Compound, Symmetry, Method, Result
TaN, P-62m, DFT-r2SCAN, lowest zone-centre optic mode frequency (negative when imaginary) 149.3 cm⁻¹
ordered MgGe0.5Sn0.5, I4/mmm, SCAN+rVV10, formation enthalpy -0.13 eV atom⁻¹